DFT results

OsNbO4 (I41md)
functional: r2SCAN
ρ: 8.55 g/cm^3
formation energy ΔEcp relative to the most competing phases: 81 meV per atom
atomisation energy per atom: 6.32 eV/atom
total density of states (TDOS) at EF: 0.08 per eV per atom

Co2MnO4 (manganese cobaltite) (P4122)
functional: r²SCAN+U
theoretical band-gap energy: 1.09 eV

InVI3 (R3c)
functional: r²SCAN+U+rVV10
cell volume per atom: 35.1 Å³ per atom

ScInHfS5 (C2/c)
functional: r²SCAN+rVV10
formation energy per atom: -1.57 eV/atom

Ca5VP4 (C2/m)
functional: r2SCAN
formation energy per atom: -1.19 eV/atom

Co6PdPt (Fm-3m), double counting: fixed, bands: pbesol, kelvin: 600
functional: PBEsol+DMFT at 600 K with a fixed double counting, paramagnetic
energy gap from paramagnetic DMFT: 0.0 eV
m*/m_band (DMFT): 2.90
DMFT electronic specific heat coefficient per formula unit: 162.8 mJ/(mol K²)
largest screened local moment along one axis from paramagnetic DMFT: 1.10 μB
largest equal-time local moment along one axis in DMFT: 1.74 μB

AgZnBSe3 (P63/m)
functional: r²SCAN+rVV10
theoretical band-gap energy: 1.70 eV

Sn5C (P-3m1)
functional: r2SCAN
ρ: 5.14 g/cm^3
formation energy ΔEcp relative to the most competing phases: 90 meV per atom
atomisation energy per atom: 3.90 eV/atom
total density of states (TDOS) at EF: 0.17 per eV per atom

Ba2InF7 (Pnma)
functional: r2SCAN
formation energy per atom: -3.66 eV/atom

ScRu3Ge (P21/m)
functional: r2SCAN
formation energy per atom: -0.39 eV/atom

Pd3Sn2S2 (R-3m), (01-15) face
functional: r²SCAN+rVV10
workfunction: 4.78 eV

YRhTiO5 (P21)
functional: r2SCAN
ρ: 5.74 g/cm^3
formation energy ΔEcp relative to the most competing phases: 202 meV per atom
atomisation energy per atom: 6.15 eV/atom

Cr2Th3N6 (I4/mmm), u: 5.4, double counting: following, bands: pbesol, kelvin: 600
functional: PBEsol+DMFT at 600 K with U = 5.4 eV
spectral weight on magnetic ions normalised to the total at the poorer edge of the DMFT energy gap, assigned 0 if there is no gap or a broad band sets it: 0.00 %

MgPdTe (F-43m), (110) surface
functional: r²SCAN+rVV10
surface formation energy: 0.83 J/m²

CuIn2Ge2N5 (P1)
functional: r2SCAN
formation energy per atom: -0.05 eV/atom

Co5Ir2Ga (Cmmm)
functional: r2SCAN
shear modulus: 78 GPa
tensile modulus: 210 GPa

Ti13Mn5Cu6O4 (C2/m)
functional: r2SCAN
largest atom-resolved magnetic moment: 3.53 μB
spontaneous magnetization: 0.24 T
Fermi-level spin polarization magnitude: 12 %
energy of the lowest non-ferromagnetic order relative to the ferromagnetic state: 29 meV per magnetic atom

Ga2HfO3 (P21/c)
functional: r2SCAN
formation energy per atom: -2.45 eV/atom

In3MoO6 (R3), start: HSE06
functional: G0W0 from HSE06
Eg (G0W0/HSE06): 1.61 eV
smallest direct QP gap between same-spin bands from one-shot GW on HSE06: 1.65 eV
CBM spin splitting ΔE_CBM (G₀W₀/HSE06): 0.00 eV
valence band edge spin splitting (HSE06+G0W0): 0.00 eV

CuMgZnInSe4 (I-4), (121) face
functional: r²SCAN+rVV10
surface formation energy: 0.67 J/m²

LaBiZnO4 (Pca21)
functional: r²SCAN+rVV10
formation energy per atom: -2.26 eV/atom

ScHfSi (Ima2)
functional: r2SCAN
ρ: 7.26 g/cm^3
formation energy ΔEcp relative to the most competing phases: 131 meV per atom
atomisation energy per atom: 5.64 eV/atom
total density of states (TDOS) at EF: 1.04 per eV per atom

MgAl3GeN5 (R3m)
functional: r2SCAN
cell volume per atom: 13.8 Å³ per atom

Zr8TaN9 (I4/mmm), (110) face
functional: r2SCAN
surface formation energy: 1.48 J/m²